First-principles data

compound  symmetry  case  theory  remark  substitution energy E_sub [eV]
La6As3TeSe2  P-1  S substituting for Se, 1 in 6  LDA  doubtful: it includes the strain energy of another functional's geometry  -0.35
Zr2Ti2VN5 (zirconium titanium vanadium nitride)  R-3m  point defect Sn_Zr, 1 in 8  MACE-MPA-0 (machine-learned potential)  -  5.75
β′-MoO3  -  point defect Ru_Mo (site 2 of 2), 1 in 8  PBEsol  doubtful  5.48
La4Pt3Ag  Pmm2  Mg substituting for Ag, 1 in 4  r2SCAN  -  0.78